First-principles data

| Compound | Symmetry | Functional | Remark | Energy of mixing from Au2InSn2Sb and Au2InBi2Sb in the P-4m2 structure [meV/atom] |
|---|---|---|---|---|
| Au2BiInSbSn | P-4m2 | LDA | doubtful: it includes the strain energy of another functional's geometry | -2.798 |